At the WC level, Ag3Al2GaLi3Sc3 (No. 44) (remark: doubtful: it includes the strain energy of another functional's geometry) shows a mixing energy relative to LiScAgAl and LiScAgGa in the F-43m structure of 0.152 meV atom⁻¹.